Simulation summary

Formula & Space group & System & Theory & Remark & Result \\
\hline
titanium tungsten carbide Ti7WC4 & R3m, rhombohedral & B_{C} (next to 6 Ti), 1/8 substitution & DFT-PBEsol & doubtful: the average over energy may be far from the value at the Fermi level itself, and can even change the other way & mean density of states in a window of roughly ±0.4 eV centred on EF 0.596 states/eV per atom \\
As2 Ga5 Sb3 & R3m, rhombohedral & - & DFT-r2SCAN & - & mean density of states in a window of roughly ±0.4 eV centred on EF 0.038 states/eV per atom \\
tantalum niobium nitride TaNb2N3 & P-62m, hexagonal & V_{N}^×, simulation box of 36 atoms & revTPSS & - & mean density of states in a window of roughly ±0.4 eV centred on EF 0.191 states/eV per atom \\
magnesium manganese nitride MgMnN2 & I-42d, tetragonal & Li_{Mg}, 25% Li doping & DFT-PBEsol & doubtful & mean density of states in a window of roughly ±0.4 eV centred on EF 0.575 states/eV per atom \\
mercury rhenium oxide HgReO3 & Pm-3m, cubic & - & r²SCAN+D3(BJ)+SOC & - & mean density of states in a window of roughly ±0.4 eV centred on EF 0.523 states/eV per atom \\
Ag-Al compound AgAl3 & P4/mmm, tetragonal & Si_{Al} (next to 4 Ag and 8 Al), 4.17% Si-doped, under -1% (001) epitaxial strain & LAK & - & mean density of states in a window of roughly ±0.4 eV centred on EF 0.284 states/eV per atom \\
Cu-Al compound CuAl7 & Pmmm, orthorhombic & B_{i}^×, simulation box of 32 atoms & DFT-PBEsol & doubtful & mean density of states in a window of roughly ±0.4 eV centred on EF 0.361 states/eV per atom \\
elemental silver (Ag) & Cmcm, orthorhombic & - & LAK & - & mean density of states in a window of roughly ±0.4 eV centred on EF 0.258 states/eV per atom \\
NiAs-type ScTe & P63/mmc & S substituting for Te, under +1% of biaxial strain in the (0001) plane, 25% S & DFT (LDA) & - & mean density of states in a window of roughly ±0.4 eV centred on EF 0.730 states/eV per atom \\
titanium tantalum vanadium silicide TiTaVSi6 & P2, monoclinic & - & RPBE & - & mean density of states in a window of roughly ±0.4 eV centred on EF 0.318 states/eV per atom \\
zirconium titanium boride ZrTi3B8 & P6/mmm, hexagonal & - & DFT-PBEsol & - & mean density of states in a window of roughly ±0.4 eV centred on EF 0.122 states/eV per atom \\
tantalum disilicide (TaSi2) & P3_212, trigonal & - & DFT-PBEsol & - & mean density of states in a window of roughly ±0.4 eV centred on EF 0.310 states/eV per atom \\
iridium platinum silicide IrPtSi2 & Pmn2_1, orthorhombic & - & vdW-DF-cx & - & mean density of states in a window of roughly ±0.4 eV centred on EF 0.149 states/eV per atom \\
D03 triiron aluminide & - & In_{Al}, 1/8 substitution & DFT-PBEsol & doubtful: the average over energy may be far from the value at the Fermi level itself, and can even change the other way & mean density of states in a window of roughly ±0.4 eV centred on EF 1.004 states/eV per atom; spin polarisation of the electronic states near the Fermi level -26.34 % \\
La-Sn compound La5Sn3 & P6_3/mcm, hexagonal & Ga_{Sn}, 8.33% Ga doping & DFT-PBEsol & - & mean density of states in a window of roughly ±0.4 eV centred on EF 1.165 states/eV per atom \\
C1 Ge3 Si3 Sn1 & R3m, rhombohedral & V_{Ge}^× (site 3 of 3), simulation box of 32 atoms & DFT-PBEsol & - & mean density of states in a window of roughly ±0.4 eV centred on EF 0.096 states/eV per atom \\